A surface Al atom (bonded to 5 O; 1.9 Å below the adsorbate-free surface's top heavy atom) beside intact adsorbed CF2 on a-Al2O3 functionalized with OH at 7.2 groups/nm² (coverage 0.90 per nm²) was studied in r2SCAN ΔSCF on r2SCAN+rVV10 geometries (remark: its lab check passed, but had no case like this; one small patch, and a learned potential made the glass; the surface is metastable, as it has a lower form; its calibration, in a metal, may not carry over; at best metastable, as a reacted form is lower; a bond of the surface opens), where its BE(Al 2p3/2) relative to E_vac of the surface prior to adsorption (single-line experimental calibration) equals 79.70 eV.